First-principles data

| crystal | space group | case | functional | remark | result |
|---|---|---|---|---|---|
| Sn3Ag4Ba2P | P-4m2, no. 115 | +1.5% shear strain between [110] and [001] | r²SCAN | - | calculated energy band gap 0.00 eV |
| GaB3N2As2 | P-6m2 | - | RPA@r²SCAN | doubtful: it includes the strain energy of another functional's geometry | ΔHf 1.64 eV per atom |
| AlGeNO2 | Imma, no. 74 | - | PBEsol | - | ΔHf -1.33 eV per atom |
| W2SnS6 | P3m1 | - | r²SCAN+D3(BJ) | doubtful: the gap is so narrow that the bands may be crossed or inverted | calculated minimum direct energy gap 1.449 eV |